DFT results

DFT (PBEsol) gives BaPdO3 in #186 (-1.2% uniaxial strain along [11-20]) a lowest optical phonon at the zone centre (negative if imaginary) of 82.39 cm⁻¹, a mean electronic relative permittivity of 5.750 and a long-wavelength refractive index (mean over directions) of 2.398.
DFT (PBEsol) predicts that MgCuAl in Imma (at 15 GPa) has a lowest optical phonon at the zone centre (negative if imaginary) of 115.6 cm⁻¹.
DFT (PBEsol) predicts that Pb3MgSe2Te2 in #160 (+2% biaxial strain in the (10-10) plane) has a lowest optical phonon at the zone centre (negative if imaginary) of 35.20 cm⁻¹.
r2SCAN+rVV10 predicts that Sn3S5Te in #157 has a lowest optical phonon at the zone centre (negative if imaginary) of 66.61 cm⁻¹.